Calculated properties

the decomposition of adsorbed SiHCl$_3$ to adsorbed SiHCl$_2$ and adsorbed Cl on silicon-terminated C54 TiSi$_2$(111) with 17.6 preadsorbed titanium atoms per square nanometer (1.36 nm² cell) was studied in optB88-vdW//rev-vdW-DF2 (remark: the same calculation in rev-vdW-DF2 missed its lab check on clean surfaces' barriers; the program warned about an electronic state; the path may rise further; only an estimate, as no saddle converged; a reactant or product has no intact minimum; further bonds break past the saddle), where its energy of the transition state relative to the gas-phase reactant equals -0.53 eV.

Within HISS, an O dangling bond (backed by two Hf) with Cl in place of the O near the interface of amorphous HfO2 on monolayer WS2 (1.2 Å into the amorphous HfO2 from interface 1) (remark: one site in one model; shallow levels aren't counted) is found to have a stable charge across the gap of monolayer WS2 of 0.00 e.

Within TASK, an O vacancy with added H near the interface of amorphous HfO2 on amorphous SiO2 (2.0 Å into the amorphous HfO2 from interface 1) (remark: one site in one model; a metastable level in HSE06; the glass itself may hold the carrier; includes a wider rearrangement of the stack; the same calculation in HSE06 missed its lab check) is found to have a transition level above valence band of amorphous HfO2 (-1/-2) of 4.46 eV and a transition level above valence band of amorphous HfO2 (-2/-3) of 4.43 eV.

Within RPBE, TaAl$_3$ (I4/mmm) (D022 structure, under a constant hydrostatic pressure of 4 GPa, in tension along [001], other stresses relaxed, stress and strain counted from the hydrostatic state) is found to have a true tensile stress (at 1% tensile strain) of 2.68 GPa, a true tensile stress (at 2.5% tensile strain) of 6.51 GPa, a true tensile stress (at 5% tensile strain) of 12.4 GPa, a true tensile stress (at 7.5% tensile strain) of 17.5 GPa, a true tensile stress (at 10% tensile strain) of 21.8 GPa and a true tensile stress (at 12.5% tensile strain) of 25.3 GPa.